First-principles data

CaNiZnAl2 in I4mm by PBEsol -> c33 114.0 GPa, c44 39.89 GPa, Poisson's ratio (Hill) 0.318, isotropic aggregate V_P 5.398 km/s, isotropic aggregate V_S 2.790 km/s, Debye temperature from elastic wave velocities 357.3 K
TiGeAs in #107 by PET-OMat-S (machine-learned potential) -> minimum optical phonon frequency ω_min at the Γ point (imaginary modes negative) 115.9 1/cm